At the r2SCAN level, ruthenium substituting for nickel at the Σ5 (210)[001] symmetric tilt grain boundary in fluorite NiSi2 (solute on a boundary-plane Ni site, areal density one per 1.30 nm²) (remark: not checked against measurements) shows an E_seg vs. substitutional solute in bulk NiSi2 (E_seg < 0: segregation favored) of -0.13 eV.